Nb-Rh-Ga compound NbRhGa in P6̄2m, hexagonal; r2SCAN meta-GGA; occupation n_4d per Nb atom: 4.2; band center ε_4d − EF of occupied Nb states: -2.71 eV; occupation n_4d per Rh atom: 8.2; band center ε_4d − EF of occupied Rh states: -3.35 eV; occupation n_4s per Ga atom: 1.0; band center ε_4s − EF of occupied Ga states: -7.53 eV
Y-Cu-In-Ga compound Y₂Cu₃InGa₄ in P4̄m2, tetragonal; r2SCAN meta-GGA; occupation n_5p per In atom: 2.3; band center ε_5p − EF of occupied In states: -3.83 eV; occupation n_4s per Ga atom: 1.1; band center ε_4s − EF of occupied Ga states: -6.75 eV; occupation n_4p per Ga atom: 2.5; band center ε_4p − EF of occupied Ga states: -2.97 eV
AsS in Pbcn; r2SCAN+rVV10; occupation n_4s per As atom: 1.8; arsenic 4s band centre (filled states only, valence band top at zero): -10.51 eV; occupation n_4p per As atom: 2.9; occupation n_3p per S atom: 4.4; sulfur 3p band centre (filled states only, valence band top at zero): -3.31 eV
Fe-Co-Ni compound FeCoNi₂ in Cmmm, orthorhombic; r2SCAN meta-GGA; occupation n_3d per Fe atom: 6.7; band center ε_3d − EF of occupied Fe states: -3.33 eV; occupation n_3d per Co atom: 7.7; band center ε_3d − EF of occupied Co states: -2.98 eV; occupation n_3d per Ni atom: 8.8; band center ε_3d − EF of occupied Ni states: -2.46 eV
C₄H₈MgN₂O₈S in P1̄, triclinic; r2SCAN+rVV10; occupation n_2p per N atom: 3.6; nitrogen 2p band centre (filled states only, valence band top at zero): -3.45 eV; occupation n_1s per H atom: 0.4; hydrogen 1s band centre (filled states only, valence band top at zero): -6.64 eV; occupation n_2p per C atom: 2.2; carbon 2p band centre (filled states only, valence band top at zero): -5.54 eV
bismuth chromium iridium oxide BiCrIrO₆ in P4₂nm, tetragonal; r2SCAN+U; occupation n_6s per Bi atom: 1.2; band center ε_6s − EF of occupied Bi states: -9.79 eV; occupation n_6p per Bi atom: 1.1; band center ε_6p − EF of occupied Bi states: -5.92 eV; occupation n_3d per Cr atom: 4.0; band center ε_3d − EF of occupied Cr states: -3.24 eV
lanthanum platinum sulfide La₇Pt₂S₂ in Imm2, orthorhombic; r2SCAN meta-GGA; occupation n_3p per S atom: 4.6; band center ε_3p − EF of occupied S states: -4.43 eV
Dy-Mn-Ga compound DyMnGa in P6̄2m, hexagonal; r2SCAN meta-GGA; occupation n_4p per Ga atom: 2.8; band center ε_4p − EF of occupied Ga states: -1.91 eV
strontium bismuth osmium oxide Sr₂BiOsO₆ in C2/m, monoclinic; r2SCAN meta-GGA; occupation n_6s per Bi atom: 1.7; bismuth 6s band centre (filled states only, valence band top at zero): -8.86 eV; occupation n_6p per Bi atom: 1.3; bismuth 6p band centre (filled states only, valence band top at zero): -5.20 eV; occupation n_5d per Os atom: 5.3; osmium 5d band centre (filled states only, valence band top at zero): -4.30 eV
Mg-Cu-Au compound Mg₄CuAu₃ in R3̄m, rhombohedral; r2SCAN meta-GGA; occupation n_3d per Cu atom: 9.9; band center ε_3d − EF of occupied Cu states: -2.96 eV; occupation n_5d per Au atom: 9.8; band center ε_5d − EF of occupied Au states: -5.18 eV
Ca-La-Pt-Au compound CaLaPtAu in F4̄3m, cubic; r2SCAN meta-GGA; occupation n_5d per La atom: 2.5; band center ε_5d − EF of occupied La states: -2.64 eV; occupation n_4f per La atom: 0.2; band center ε_4f − EF of occupied La states: -2.63 eV; occupation n_5d per Pt atom: 9.2; band center ε_5d − EF of occupied Pt states: -2.95 eV
rubidium silver lead chloride RbAgPbCl₄ in P2₁/m, monoclinic; r2SCAN+rVV10; occupation n_4p per Rb atom: 6.0; rubidium 4p band centre (filled states only, valence band top at zero): -9.42 eV; occupation n_4d per Ag atom: 9.8; silver 4d band centre (filled states only, valence band top at zero): -2.07 eV; occupation n_6s per Pb atom: 2.0; lead 6s band centre (filled states only, valence band top at zero): -6.46 eV